Computed values

crystal	symmetry	case	theory	result
SrBiBS4	C2/m	-	DFT (PBEsol)	E_f -0.9 eV/atom
Mg4Pt2InAl	P-6m2	(11-20) surface, 11.2 Å film	r2SCAN meta-GGA	work function 4.3 eV